cubic Ni2As(111) surface in Fm-3m (6.2 Å thick) was studied in SOGGA, where its E_surf equals 0.66 J/m^2.
A Pb atom occupying a Sc lattice site (PbSc) in orthorhombic SrSc2O4 in Cmcm (1 in every 12 substituted) was studied in B3LYP (remark: doubtful), where its calculated max. energy gap near EF equals 1.525 eV.
The (110) surface of V3Ru in Fm-3m (8.4 Å film) was studied in r²SCAN+SOC, where its density of states within about 0.2 eV of the Fermi energy equals 1.001 states/eV per atom.
The (001) surface of Sr3MgIn in Cmcm (8.7 Å film) was studied in HSE (remark: doubtful: it includes the strain energy of another functional's geometry), where its E_surf equals 0.50 J/m^2.